{"formula": "BiSbTe3", "case": "sheet", "xc": "HSE06@PBE", "calculated VBM–CBM gap [eV]": 1.20}